DFT results

formula; symmetry; system; functional; result
BiInGe2Te6; R3; temperature: 300; Boltzmann equation in PET-MAD, on a structure that the potential relaxed and DFT didn't; "share of the lattice thermal conductivity that is tunnelling between modes at 300 K by the Boltzmann equation in a learned potential 5.00 %; share of the heat-carrying phonons' scattering that is by four-phonon collisions at 300 K by the Boltzmann equation in a learned potential 7.0 %; free path beyond which half of the heat is carried at 300 K by the Boltzmann equation in a learned potential 46.6 nm; lattice thermal conductivity along a at 300 K by the Boltzmann equation in a learned potential 2.43 W/(m K); lattice thermal conductivity along b at 300 K by the Boltzmann equation in a learned potential 2.43 W/(m K); lattice thermal conductivity along c at 300 K by the Boltzmann equation in a learned potential 0.69 W/(m K)"
ordered Hf₁.₅Zr₀.₅NbAl; Pmmm, no. 47; (112) surface; r²SCAN; surface energy 2.0 J/m2